r2SCAN + spin-orbit coupling run on beta-Be(OH)₂, mobile electrons finished: peak thermoelectric power factor per relaxation time at 300 K = 3.0 ×10¹⁰ W/(m K² s), peak thermoelectric power factor per relaxation time at 600 K = 8.5 ×10¹⁰ W/(m K² s), peak thermoelectric power factor per relaxation time at 900 K = 15 ×10¹⁰ W/(m K² s)